## alpha-LiGaO2 (space group R-3m)
r2SCAN meta-GGA results
remark: the crystal is unstable
reaction energy for loss of solid Li2O: 0.79 eV per formula unit

## LiEuO2 (space group Pnma)
r2SCAN meta-GGA results
remark: the crystal is unstable
reaction energy for loss of solid Li2O: -0.12 eV per formula unit